DFT results

ZnMoN2 (P63/mmc) by AM05 → lowest Γ-point phonon frequency excluding acoustic modes (imaginary reported as negative) 68.02 1/cm
Be2SrP2 (#139) by SOGGA11 → ΔEf -0.91 eV/atom
BiIn2Se (#166) by OFR2 → mean atomic volume 27.1 A^3/atom
ordered Mg0.5Zn0.25Cd0.25Te (#6) by DFT-r2SCAN → electron effective mass m* 0.17 m_e